Calculated properties

Q: What does PBE0-D3(BJ)/SMD//B3LYP-D4 with 12 explicit outer waters give for the loss of H⁺ from [Co(C2H3N3)2(H2O)4]²⁺ to form [Co(C2H2N3)(C2H3N3)(H2O)4]⁺ in aqueous solution (ligand, in any protonation state: 1,2,4-triazole) (remark: the same calculation in ωB97M-V/SMD missed its lab check; the method's mean absolute error on like measurements is 2.2 log units)?
A: The acid ionization constant (pK_a) at 25 °C is 6.6.